Simulation summary

We ran transition-state theory on r2SCAN+rVV10 on the reaction O-H* + TiCl4 → O-TiCl3* + HCl at a full inhibitor layer of bis(dimethylamino)dimethylsilane (bound by SiMe2(NMe2)2 + H* → SiC4H12N* + C2H7N; 2.1 per nm²) on amorphous SiO2 film surface with an areal OH density of 4.1/nm² (supercell area 1.45 nm², p_gas = 10 Pa) (remark: not checked against measurements; one patch of a glass that a learned potential made; the slab has a lower form; with estimated vibrations) and found that its log10 of net reaction events per site per second at 150 °C, disregarding competing reactions is 1.1, its log10 of net reaction events per site per second at 250 °C, disregarding competing reactions is 0.8 and its log10 of net reaction events per site per second at 350 °C, disregarding competing reactions is 0.6.
We ran transition-state theory on r2SCAN+rVV10 on the reaction TiCl4 → TiCl3* + Cl* at a full inhibitor layer of butanethiol (bound by BuSH → C4H9S* + ½ H2; 5.7 per nm²), less one molecule per cell, on Ru(0001) (clean surface) (supercell area 1.57 nm², p_gas = 10 Pa) (remark: not checked against measurements; each molecule is taken to wait as the bound ion; from a constrained structure, not a true saddle; the adsorbed precursor is ionized, so this holds only at about one per cell; the inhibitors move aside, over an unknown barrier; the product can fall back, so it assumes a further step that takes 1 s; the top may be a constrained point on the way into the layer; with estimated vibrations) and found that its log10 of net reaction events per site per second at 150 °C, disregarding competing reactions is -2.1, its log10 of net reaction events per site per second at 250 °C, disregarding competing reactions is -4.0 and its log10 of net reaction events per site per second at 350 °C, disregarding competing reactions is -5.4.